First-principles data

At the r2SCAN, Reuss's bound at 300 K level, PbCeN (P4/nmm) shows a bulk modulus in the Reuss approximation at room temperature from the r2SCAN meta-GGA of 50.8 GPa.